r2SCAN+U gives FeCr2TiO6 [P1] a mean Bader basin volume (Fe) of 9.3 Å³, a mean Bader basin volume (Cr) of 7.7 Å³, a mean Bader basin volume (Ti) of 7.0 Å³ and a mean Bader basin volume (O) of 11.6 Å³.
DFT-r2SCAN predicts that GaCoFeGe [F-43m, No. 216] has a mean Bader basin volume (Fe) of 11.2 Å³, a mean Bader basin volume (Co) of 11.6 Å³, a mean Bader basin volume (Ga) of 11.4 Å³ and a mean Bader basin volume (Ge) of 13.5 Å³.
DFT-r2SCAN predicts that PtBiSrO6 [P312, No. 149] has a plasma frequency of 1.29 eV, a rms Fermi velocity of 1.49 ×10⁵ m/s, a resistivity times mean free path of 46.5 ×10⁻¹⁶ Ω m², a lowest plasma frequency of 0.88 eV, a highest plasma frequency of 1.46 eV and a resistivity times mean free path along best axis of 38.1 ×10⁻¹⁶ Ω m².
DFT-r2SCAN predicts that Pt2Te [C2/m, No. 12] has a plasma frequency of 5.96 eV, a rms Fermi velocity of 7.88 ×10⁵ m/s, a resistivity times mean free path of 11.5 ×10⁻¹⁶ Ω m², a lowest plasma frequency of 5.06 eV, a highest plasma frequency of 7.38 eV and a resistivity times mean free path along best axis of 7.62 ×10⁻¹⁶ Ω m².